Computed values

ε-FeSi (P213) was studied in AM05, where its total magnetic moment per atom equals 0.00 μB/atom. In the lab, FeSi (phase not stated) shows a saturation moment per atom of 0.1 μB (5 K, disordered alloy, per Fe atom, magnetisation measurements).

Within PBE+D3, LuNi2B2C (I4/mmm) is found to have a total magnetic moment per atom of 0.00 μB/atom.

hexagonal close-packed Lu was studied in DFT-PBEsol, where its total magnetic moment per atom equals 0.00 μB/atom.

Within revPBE, B20 FeGe (P213) is found to have a total magnetic moment per atom of 0.54 μB/atom. In the lab, it shows a saturation moment per atom of 0.5 μB (B20, bulk, field-saturated helimagnet).

Pd2HfGa (Fm-3m) was studied in vdW-DF3-opt2, where its total magnetic moment per atom equals 0.00 μB/atom.

Within PBE+D3, L21 AlTiCo2 is found to have a total magnetic moment per atom of 0.25 μB/atom. Experimentally, it has a saturation moment per atom of 0.175 μB (L2_1).

cubic Cr2MgO4 (Fd-3m) was studied in BEEF-vdW (remark: in its own antiferromagnetic order), where its total magnetic moment per atom equals 0.00 μB/atom.

Within DFT (LDA), C15 Al2Gd is found to have a total magnetic moment per atom of 2.45 μB/atom. Measurements on it find a saturation moment per atom of 2.37 μB (printed per Gd atom).

Within BLYP, C15 HfCo2 (Fd-3m) is found to have a total magnetic moment per atom of 0.38 μB/atom.

Within SCAN, rhombohedral TiF3 (R-3c) is found to have a total magnetic moment per atom of 0.25 μB/atom.

Within revTPSS, orthorhombic RhCeAs (Pnma) is found to have a total magnetic moment per atom of 0.00 μB/atom.

cubic Mo4GaS8 (F-43m) was studied in rVV10, where its total magnetic moment per atom equals 0.08 μB/atom.